Simulation summary

| crystal | case | method | median MFP of heat-carrying phonons [nm] | median v$_{g}$ of heat-carrying phonons [km/s] | κ-weighted median phonon relaxation time [ps] |
|---|---|---|---|---|---|
| maleevite (BaSi$_{2}$B$_{2}$O$_{8}$) | at a temperature of 300 K | DFT-r2SCAN | 42 | 3.1 | 13 |